| Crystal | System | Method | Isotropic ¹¹B hyperfine coupling constant [MHz] | b(¹¹B) (A∥ = a + 2b) [MHz] | e²qQ/h for ¹¹B [MHz] | Site spin magnetisation (Voronoi-cell integration) [electrons] |
|---|---|---|---|---|---|---|
| h-boron nitride | carbon–vacancy complex (C_B–V_B), at the measured lattice, charge -1, spin 1/2, about Cs symmetry, nucleus: B with 3 N at 1.39 to 1.50 Å, 1.39 Å from the atom with the most spin | PBEsol on HSE06 geometries | 6.41 | 5.01 | 3.00 | 0.012 |